First-principles data

With r²SCAN+U+rVV10, we obtain for MgSn<sub>2</sub>O<sub>5</sub> (space group #6) (NSP calculation) a crystal density of 6.22 g/cm³. Calculations on Ag3RuCl6 (space group Pna2_1, #33) with r²SCAN+rVV10 yield a crystal density of 4.85 g/cm³, an E<sub>hull</sub> (compound itself excluded from the hull) of 22 meV atom⁻¹ and an E<sub>coh</sub> of 3.12 eV atom⁻¹. With r²SCAN+U, we obtain for Mo<sub>3</sub>ReO<sub>12</sub> (space group #4) (NSP calculation) a crystal density of 5.18 g/cm³ and a density of states at the Fermi level of 0.133 per eV per atom. Calculations on Ca<sub>3</sub>Ag<sub>4</sub>Si<sub>3</sub> (space group #8) with r2SCAN yield a crystal density of 4.87 g/cm³, an E<sub>hull</sub> (compound itself excluded from the hull) of 39 meV atom⁻¹, an E<sub>coh</sub> of 3.54 eV atom⁻¹ and a density of states at the Fermi level of 0.30 per eV per atom. Calculations on InSbO<sub>3</sub> (space group #76) with r²SCAN+rVV10 yield a crystal density of 6.11 g/cm³, an E<sub>hull</sub> (compound itself excluded from the hull) of 43 meV atom⁻¹ and an E<sub>coh</sub> of 4.44 eV atom⁻¹. With r²SCAN+U+rVV10, we obtain for VOF<sub>2</sub> (space group #51) a crystal density of 3.32 g/cm³ and an E<sub>hull</sub> (compound itself excluded from the hull) of 44 meV atom⁻¹. In the lab, VOF2 (phase not stated) shows a density of 3.396 g/cm³ (293 K, pycnometry). With r2SCAN, we obtain for Ti<sub>7</sub>Mn<sub>8</sub>Sn<sub>5</sub> (space group #87) a crystal density of 6.80 g/cm³, an E<sub>hull</sub> (compound itself excluded from the hull) of 4 meV atom⁻¹, an E<sub>coh</sub> of 4.00 eV atom⁻¹ and a density of states at the Fermi level of 0.44 per eV per atom. Calculations on CsCl-type VFe with r2SCAN yield a crystal density of 7.01 g/cm³, an E<sub>coh</sub> of 4.71 eV atom⁻¹ and a density of states at the Fermi level of 0.804 per eV per atom. Calculations on Sc3O5 (space group P-6m2) with r2SCAN yield a crystal density of 3.58 g/cm³, an E<sub>hull</sub> (compound itself excluded from the hull) of 303 meV atom⁻¹ and an E<sub>coh</sub> of 6.60 eV atom⁻¹. Calculations on HfTiPd<sub>6</sub> (space group #225) with r2SCAN yield a crystal density of 11.68 g/cm³, an E<sub>hull</sub> (compound itself excluded from the hull) of 14 meV atom⁻¹ and a density of states at the Fermi level of 0.30 per eV per atom. Calculations on FePd2Be3 (space group P4/mmm) with LDA yield a crystal density of 8.27 g/cm³, an E<sub>hull</sub> (compound itself excluded from the hull) of 32 meV atom⁻¹ and a density of states at the Fermi level of 0.42 per eV per atom. With r2SCAN, we obtain for Ba3Mo2As4 (space group Cm) a crystal density of 5.52 g/cm³, an E<sub>hull</sub> (compound itself excluded from the hull) of 72 meV atom⁻¹, an E<sub>coh</sub> of 4.11 eV atom⁻¹ and a density of states at the Fermi level of 0.17 per eV per atom.